Calculated properties

2H-AlN, Ge_Al–Be_Al pair, charge +1, spin 1/2, about C1 symmetry, nucleus: Al with 4 N at 1.86 to 1.90 Å, 1.88 Å from the atom with the most spin
functional: PBEsol on HSE06 geometries
aluminum-27 nuclear quadrupole coupling eQV_zz/h: -3.85 MHz
Voronoi atomic spin population ρ: 0.001 electrons